Simulation summary

ωB97X-D3(BJ) gives the IrH(PF3)4 + H → Ir(PF3)4 + H2 abstraction transition state in the gas phase (doublet PES) a r(Ir–H) for the bond being broken of 1.66 Å, a bond order (Mayer) of the Ir–H bond undergoing cleavage of 0.66, a forming H-H bond distance of 1.52 Å and a Mayer bond order for the newly forming hydrogen–hydrogen bond of 0.06.